First-principles data

## ScRu2P2 (space group #139), neutral scandium vacancy, 25-atom supercell
PBEsol results
density of states within about 0.4 eV of the Fermi energy: 0.410 states/eV per atom

## In2GaTe2Se (space group #44), (100) facet, film 8.4 angstroms in thickness
r²SCAN results
surface energy: 0.30 J m-2

## YFeB (space group #129), (100) facet, film 5.3 angstroms in thickness
PBEsol results
mean nearest-neighbour (NN) spacing: 2.186 Å
film thickness measured between the outermost atomic centers: 3.567 Å
separation of the closest pair of atoms: 1.899 Å

## Ni5Al3 (space group #65), palladium-for-nickel substitution (next to 6 Al and 6 Ni), substitution level 1/20
PBEsol results
substitutional energy: -0.24 eV

## V5Cu (space group C2/m), Zn substituting for Cu, 1 in 4
HSE06 results
density of states within about 0.4 eV of the Fermi energy: 0.685 states/eV per atom

## Ta12Ag2Ir13 (space group C2), far pair
r²SCAN results
density of states within about 0.4 eV of the Fermi energy: 0.561 states/eV per atom

## Rb2ReBr6 (space group #225), neutral bromine vacancy, 36-atom supercell
HSE06+SOC results
remark: not the ground state; doubtful
calculated maximum gap around the Fermi energy: 1.394 eV
calculated gap between the highest occupied and lowest unoccupied levels: 1.394 eV
net spin magnetisation per cell: 0.942 μ_B
max. atomic spin moment m_s: 3.216 μ_B
magnitude of the largest atomic orbital magnetic moment: 0.149 μ_B

## Zr2TaSe5Te (space group #8)
MACE-MPA-0 (machine-learned potential) results
remark: doubtful: it includes the strain energy of another functional's geometry
formation energy: -1.07 eV atom⁻¹

## SrPdF4 (space group #140), lead-for-strontium substitution, substitution level 1/4
DD-RSH-CAM results
remark: doubtful
calculated maximum gap around the Fermi energy: 7.554 eV

## Ba6FeCoC8 (space group #2)
PET-OMat-S (machine-learned potential) results
polycrystalline shear wave velocity: 1.794 km/s
Debye characteristic temperature from elastic data: 214.8 K

## CuAu-type CuInS2, aluminum-for-indium substitution, substitution level 1/8
r²SCAN results
substitutional energy: -1.23 eV

## AuNi5Se8 (space group #216)
TM results
density of states within about 0.4 eV of the Fermi energy: 0.631 states/eV per atom